Task: estimate the r2SCAN result for CsLiCdP2O7 (#26).
Answer: calculated energy band gap 4.48 eV

Q: What does HSE06 give for In3ThCl7 (#8)?
A: The calculated energy band gap is 3.38 eV.

Task: estimate the r2SCAN result for TlIrF6 (#148).
Answer: calculated energy band gap 0.23 eV

Task: estimate the r2SCAN result for Ti3AlO (Cmcm).
Answer: calculated energy band gap 0.00 eV

Q: What does GW (G0W0@r2SCAN) give for Si2BP (#122)?
A: The calculated energy band gap is 1.07 eV.

Q: What does HSE06 give for RbF·H2O (#62)?
A: The calculated energy band gap is 7.50 eV.

Q: What does HSE06 give for NiAlAm3S7 (#173)?
A: The calculated energy band gap is 1.40 eV.

Q: What does r2SCAN give for YTiF7 (P21/c)?
A: The calculated energy band gap is 4.95 eV.